DFT results

| Crystal | System | Method | Remark | Result |
|---|---|---|---|---|
| V_Si + 4 H near the HfO₂/Si(001) interface | in the silicon, 3.1 Å away from interface 1 with HfO₂, top (001) face | HISS | one site in one model; includes a wider rearrangement of the stack; its rebonding leaves an atom further out short of a bond; its depth differs with its charge; not checked against measurements | total energy gain from adding 4 free H atoms, charge state +2 throughout 11.11 eV; Eb relative to 4 isolated H atoms (Eb > 0 if bound), EF at the valence band maximum of Si 11.11 eV; binding energy of 4 H atoms with respect to free atoms, positive for bound, Fermi level at the middle of the Si band gap 11.48 eV |
| V_Si + 4 H near the Si₄O₅N₂/Si(001) interface | Si side of interface 1, d = 3.4 Å | DFT-r2SCAN | one site in one model; a nearby site is lower; a lower state of another sort isn't counted; a broken-symmetry spin state; not checked against measurements | total energy gain from adding 4 free H atoms, charge state 0 throughout 12.73 eV; Eb relative to 4 isolated H atoms (Eb > 0 if bound), EF at the valence band maximum of Si 12.73 eV; binding energy of 4 H atoms with respect to free atoms, positive for bound, Fermi level at the middle of the Si band gap 12.73 eV |